First-principles data

Compound; Case; Method; Remark; Density of states within about 0.2 eV of the Fermi energy [states/eV per atom]
B82 Ni2In; at 6 GPa; PBEsol; doubtful; 0.628